Simulation summary

- Cd₄ZnS₄Te [I-4m2, No. 119]: r²SCAN+D3(BJ)-ATM conduction-band effective mass 0.14 m_0
- KLiMg₂As₂ [P4mm, No. 99]: PBEsol conduction-band effective mass 0.17 m_0
- GaB₃P₄ [Cm, No. 8]: GAM conduction-band effective mass 0.36 m_0
- Mg3HgTe4 [Pm]: r2SCAN conduction-band effective mass 0.17 m_0
- MgCuInTe₃ [Cm, No. 8]: PBEsol conduction-band effective mass 0.07 m_0
- SnHgSe₂ [R3m, No. 160]: TPSS conduction-band effective mass 0.38 m_0
- NaLiHfF₆ [P312, No. 149]: PBEsol (remark: doubtful) conduction-band effective mass 0.61 m_0
- ScGeIO₆ [P312, No. 149]: PBEsol conduction-band effective mass 0.72 m_0
- Ce₃Tl₃Se₂STe₃ [Cm, No. 8]: r2SCAN (remark: doubtful: the cell isn't fully relaxed) conduction-band effective mass 6.03 m_0
- Pb5S4Se [I4/mmm]: HSE06 conduction-band effective mass 0.17 m_0
- ScGa₃O₆ [P-6m2, No. 187]: SCAN+rVV10 conduction-band effective mass 0.26 m_0
- CdZn₃Se₂STe [Cm, No. 8]: r2SCAN conduction-band effective mass 0.13 m_0
- FrYSe₂ [R-3m, No. 166]: HISS conduction-band effective mass 0.43 m_0
- Al₃BN₂P₂ [Pm, No. 6]: r2SCAN (remark: doubtful: the gap is so narrow that the bands may be inverted) conduction-band effective mass 0.27 m_0
- BaInSb [P3m1, No. 156]: LDA (remark: doubtful) conduction-band effective mass 0.28 m_0
- BiAsSe₃ [R3m, No. 160]: rVV10 (remark: doubtful: the gap is so narrow that the bands may be inverted) conduction-band effective mass 0.39 m_0
- Cs2YSbTe4 [P2/m]: PBEsol (remark: doubtful) conduction-band effective mass 0.25 m_0
- ordered LiSe₀.₇₅S₀.₂₅ [P3m1, No. 156]: MS2 conduction-band effective mass 0.37 m_0
- LiZrIrSi [F-43m]: mTASK conduction-band effective mass 0.41 m_0
- Sr₃S₂Se [P-3m1, No. 164]: PBEsol conduction-band effective mass 0.39 m_0
- AgCuZnSiTe₄ [I-4, No. 82]: TASK (remark: doubtful) conduction-band effective mass 0.32 m_0
- BeCdSi₂As₄ [I-4, No. 82]: WC conduction-band effective mass 0.24 m_0
- CsKNb2O6 [R3m]: r2SCAN conduction-band effective mass 1.48 m_0
- AlNbO₄ [F-43m, No. 216]: r2SCAN conduction-band effective mass 2.39 m_0
- BaZnOPo [P63mc]: PBEsol+U conduction-band effective mass 0.12 m_0
- Ba₂SrAl₂AsP₃ [Cm, No. 8]: HSE06 conduction-band effective mass 0.34 m_0
- SnSiO4 [Pnc2]: HSE06 conduction-band effective mass 0.31 m_0
- ZrTaO₄F [P222₁, No. 17]: TM conduction-band effective mass 1.64 m_0
- K2YbCl4 [I4/mmm]: r2SCAN conduction-band effective mass 0.45 m_0
- Li4CdN2 [R-3m]: r2SCAN conduction-band effective mass 0.62 m_0
- CaBe₅P₄ [P-3m1, No. 164]: PBEsol conduction-band effective mass 0.47 m_0
- Pt₂Cl₅F₃ [Cm, No. 8]: r2SCAN conduction-band effective mass 0.76 m_0